When a Cl atom (in Cl3Hf; bonded to Hf; one of 3 alike) of the adsorbed product of the step N-H* + HfCl4 → N-HfCl3* + HCl on Si(100)-(2×1) with every dimer capped by one NH2 and one H, the NH2 groups aligned on one side of the row (coverage = 0.85/nm2) is calculated with HSE06 ΔSCF on r²SCAN+rVV10 geometries (remark: its lab check passed, but had no case like this; the product may have lower forms), the Cl 2p3/2 XPS peak position on a binding-energy scale zeroed at the adsorbate-free surface's vacuum level and calibrated with one measured line is 202.60 eV.

When a Cl atom (in ClHSi; bonded to Si) of the adsorbed product of the step O-H* + O-SiHCl2* → (O)2SiHCl* + HCl (earlier: SiHCl3 binds at O-H and loses Cl as HCl) on hydroxylated α-Al2O3(0001) surface with 15.3 bridging OH groups per nm² (coverage = 0.73/nm2) is calculated with PBEsol ΔSCF on r²SCAN+rVV10 geometries (remark: its lab check passed, but had no case like this; the product may have lower forms), the Cl 2p3/2 XPS peak position on a binding-energy scale zeroed at the adsorbate-free surface's vacuum level and calibrated with one measured line is 203.51 eV.

When a Cl atom (bonded to B, and to Al of the surface; one of 2 alike) of intact adsorbed BCl3 on bare Al(111) (coverage 0.91 per nm²) is calculated with r²SCAN ΔSCF on r²SCAN+rVV10 geometries (remark: its lab check passed, but had no case like this), the BE(Cl 2p3/2) relative to the Fermi edge with single-line experimental calibration is 199.41 eV.

When a Cl atom (in ClSi; bonded to Si) of the adsorbed product of the step SiH2Cl2 → SiH2Cl* + Cl* on clean (110) surface of tungsten (coverage = 0.88/nm2) is calculated with RPBE ΔSCF on r²SCAN+rVV10 geometries (remark: its lab check passed, but had no case like this; the product may have lower forms), the BE(Cl 2p3/2) relative to the Fermi edge with single-line experimental calibration is 199.44 eV.

We ran PBEsol ΔSCF on r²SCAN+rVV10 geometries on a Cl atom (bonded to W) of intact adsorbed WCl5 on pristine RuAl (110) facet (coverage = 1.00/nm2) (remark: its lab check passed, but had no case like this; at best metastable, as a reacted form is lower; a charge-transfer final state, so the main line may lie higher) and found that its BE(Cl 2p3/2) relative to the Fermi edge with single-line experimental calibration is 197.53 eV.

When a Cl atom (bonded to Al, and to Ir of the surface) of intact adsorbed AlMe2Cl on bare Ir(111) (coverage 0.98 per nm²) is calculated with RPBE ΔSCF on r²SCAN+rVV10 geometries (remark: its lab check passed, but had no case like this; partly dissociated, with a bond stretched by over 18%), the BE(Cl 2p3/2) relative to the Fermi edge with single-line experimental calibration is 198.52 eV.

When a Cl atom (in Cl2Si; bonded to Si) of reacted SiHCl3 (split into Cl2Si (on Ru), H (on Ru) and Cl (on Ru)) on clean (0001) surface of ruthenium (coverage = 0.99/nm2) is calculated with RPBE ΔSCF on r²SCAN+rVV10 geometries (remark: its lab check passed, but had no case like this; other products may be lower), the BE(Cl 2p3/2) relative to the Fermi edge with single-line experimental calibration is 198.88 eV.

We ran r²SCAN ΔSCF on r²SCAN+rVV10 geometries on a Cl atom (bonded to Si, and to Al of the surface) of intact adsorbed SiMe3Cl on pristine AlN (10-10) facet (coverage = 1.08/nm2) (remark: its lab check passed, but had no case like this; at best metastable, as a reacted form is lower) and found that its Cl 2p3/2 XPS peak position on a binding-energy scale zeroed at the adsorbate-free surface's vacuum level and calibrated with one measured line is 205.72 eV.

We ran PBEsol ΔSCF on r²SCAN+rVV10 geometries on a Cl atom (in ClF; bonded to F, and to O of the surface) of reacted ClF3 (split into ClFO (with O from the slab, with no bond to the surface) and 2 × F (on Si)) on dried amorphous SiO2, with strained, exposed Si and 1.4 free OH per nm² (coverage 0.69 per nm²) (remark: its lab check passed, but had no case like this; one small patch, and a learned potential made the glass; the surface is metastable, as it has a lower form; other products may be lower; less sure, as electrons probably drifted into a level that the hole pulls down) and found that its Cl 2p3/2 XPS peak position on a binding-energy scale zeroed at the adsorbate-free surface's vacuum level and calibrated with one measured line is 210.25 eV.

We ran RPBE ΔSCF on r²SCAN+rVV10 geometries on a Cl atom (bonded to 3 Mo of the surface; one of 2 alike) of the adsorbed product of the step MoO2Cl* → MoO2* + Cl* (earlier: MoO2Cl2 dissociates at its bond to Cl) on bare Mo(110) (coverage 0.89 per nm²) (remark: its lab check passed, but had no case like this; the product may have lower forms) and found that its BE(Cl 2p3/2) relative to the Fermi edge with single-line experimental calibration is 199.45 eV.

When a Cl atom (bonded to Hf of the surface) of reacted HfCl4 (split into Cl3Hf (on Hf and O) and Cl (on Hf)) on hydroxyl-covered monoclinic HfO2(-111) with OH densities of 2.3 nm⁻² (terminal) and 2.3 nm⁻² (bridging) (coverage = 0.76/nm2) is calculated with r²SCAN ΔSCF on r²SCAN+rVV10 geometries (remark: its lab check passed, but had no case like this; other products may be lower), the Cl 2p3/2 XPS peak position on a binding-energy scale zeroed at the adsorbate-free surface's vacuum level and calibrated with one measured line is 202.56 eV.

When a Cl atom (bonded to Si; one of 3 alike) of intact adsorbed Si2Cl6 on pristine MgO (100) facet (coverage = 0.71/nm2) is calculated with PBEsol ΔSCF on r²SCAN+rVV10 geometries (remark: its lab check passed, but had no case like this; a bond of the surface opens), the Cl 2p3/2 XPS peak position on a binding-energy scale zeroed at the adsorbate-free surface's vacuum level and calibrated with one measured line is 204.31 eV.

We ran PBEsol ΔSCF on r²SCAN+rVV10 geometries on a Cl atom (bonded to 3 Cu of the surface) of reacted Si2Cl6 (split into Cl5Si2 (on Cu) and Cl (on Cu)) on clean (111) surface of copper (coverage = 1.14/nm2) (remark: its lab check passed, but had no case like this; other products may be lower) and found that its BE(Cl 2p3/2) relative to the Fermi edge with single-line experimental calibration is 198.36 eV.

We ran PBEsol ΔSCF on r²SCAN+rVV10 geometries on a Cl atom (in Cl3Si; bonded to Si, and to Zn of the surface) of reacted SiCl4 (split into Cl3Si (on O and Zn) and Cl (on Ga)) on pristine surface of amorphous InGaZnO4 (coverage = 0.86/nm2) (remark: its lab check passed, but had no case like this; one small patch, and a learned potential made the glass; other products may be lower) and found that its Cl 2p3/2 XPS peak position on a binding-energy scale zeroed at the adsorbate-free surface's vacuum level and calibrated with one measured line is 206.20 eV.

We ran r²SCAN ΔSCF on r²SCAN+rVV10 geometries on a Cl atom (bonded to Si; one of 4 alike) of gaseous silicon tetrachloride (SiCl4) (single molecule in vacuum) and found that its Cl 2p3/2 core-electron binding energy (CEBE) relative to vacuum after calibration to a single measured line is 206.72 eV, its Cl 2p3/2 core-electron binding energy shift (ΔCEBE) relative to Cl bound to H in an isolated HCl molecule is -0.67 eV, its Cl 2p3/2 BE shift, initial-state part (reference: Cl bonded to H in gas-phase HCl) is 0.42 eV and its final-state effect on the Cl 2p3/2 core-electron binding energy shift from Cl bonded to H in gaseous HCl is -1.09 eV.

We ran r²SCAN ΔSCF on r²SCAN+rVV10 geometries on a Cl atom (bonded to Ga, and to Al of the surface; one of 2 alike) of intact adsorbed GaCl3 on pristine NiAl (110) facet (coverage = 1.08/nm2) (remark: its lab check passed, but had no case like this; at best metastable, as a reacted form is lower) and found that its BE(Cl 2p3/2) relative to the Fermi edge with single-line experimental calibration is 198.48 eV.

We ran PBEsol ΔSCF on r²SCAN+rVV10 geometries on a Cl atom (bonded to Ti of the surface) of reacted ClF3 (split into Cl (on Ti) and 3 × F (on Ti)) on pristine TiN (100) facet (coverage = 0.86/nm2) (remark: its lab check passed, but had no case like this; other products may be lower) and found that its BE(Cl 2p3/2) relative to the Fermi edge with single-line experimental calibration is 197.91 eV.

We ran PBEsol ΔSCF on r²SCAN+rVV10 geometries on a Cl atom (bonded to 3 Rh of the surface) of adsorbed atomic Cl on clean (111) surface of rhodium (coverage = 1.01/nm2) and found that its BE(Cl 2p3/2) relative to the Fermi edge with single-line experimental calibration is 198.78 eV.

When a Cl atom (in Cl2Si; bonded to Si; accepting 2 H bonds from N; one of 2 alike) of the adsorbed product of the step N-H* + N-SiCl3* → (N)2SiCl2* + HCl (earlier: SiCl4 binds at N-H and loses Cl as HCl) on β-Si3N4(0001) slab terminated by 6.0 NH2 and 6.0 NH per square nanometer of surface (coverage = 0.67/nm2) is calculated with PBEsol ΔSCF on r²SCAN+rVV10 geometries (remark: its lab check passed, but had no case like this; the product may have lower forms), the Cl 2p3/2 XPS peak position on a binding-energy scale zeroed at the adsorbate-free surface's vacuum level and calibrated with one measured line is 203.56 eV.

We ran r²SCAN ΔSCF on r²SCAN+rVV10 geometries on a Cl atom (in AlCl2; bonded to Al, and to Ni of the surface) of reacted AlMeCl2 (split into AlCl2 (on Ni and Si) and CH3 (on Si)) on bare, unpassivated NiSi(010) (space group No. 62, Pnma setting, b shortest) (coverage = 0.89/nm2) (remark: its lab check passed, but had no case like this; the thin slab distorts; the surface is metastable, as it has a lower form; other products may be lower) and found that its BE(Cl 2p3/2) relative to the Fermi edge with single-line experimental calibration is 198.54 eV.

When a Cl atom (in Cl3Hf; bonded to Hf; Cl-Hf 2.28 Å) of the adsorbed product of the step HfCl4 → HfCl3* + Cl* on bare InP(110) (coverage 0.68 per nm²) is calculated with HSE06 ΔSCF on r²SCAN+rVV10 geometries (remark: its lab check passed, but had no case like this; the product may have lower forms), the Cl 2p3/2 XPS peak position on a binding-energy scale zeroed at the adsorbate-free surface's vacuum level and calibrated with one measured line is 204.72 eV.

When a Cl atom (bonded to B, and to Ti of the surface; one of 3 alike) of intact adsorbed BCl3 on clean (001) face of TiSi2 in the C54 structure (coverage = 0.64/nm2) is calculated with r²SCAN ΔSCF on r²SCAN+rVV10 geometries (remark: its lab check passed, but had no case like this; the thin slab distorts; the surface is metastable, as it has a lower form), the BE(Cl 2p3/2) relative to the Fermi edge with single-line experimental calibration is 199.98 eV.

When a Cl atom (bonded to 3 F) of gaseous chlorine trifluoride (ClF3) (single molecule in vacuum) is calculated with r²SCAN ΔSCF on r²SCAN+rVV10 geometries, the Cl 2p3/2 core-electron binding energy (CEBE) relative to vacuum after calibration to a single measured line is 212.79 eV, the Cl 2p3/2 core-electron binding energy shift (ΔCEBE) relative to Cl bound to H in an isolated HCl molecule is 5.40 eV, the Cl 2p3/2 BE shift, initial-state part (reference: Cl bonded to H in gas-phase HCl) is 5.84 eV and the final-state effect on the Cl 2p3/2 core-electron binding energy shift from Cl bonded to H in gaseous HCl is -0.44 eV.

We ran r²SCAN ΔSCF on r²SCAN+rVV10 geometries on a Cl atom (bonded to 3 Co of the surface) of the adsorbed product of the step HfCl4 → HfCl3* + Cl* on clean (0001) surface of cobalt (coverage = 1.19/nm2) (remark: its lab check passed, but had no case like this; the product may have lower forms) and found that its BE(Cl 2p3/2) relative to the Fermi edge with single-line experimental calibration is 198.64 eV.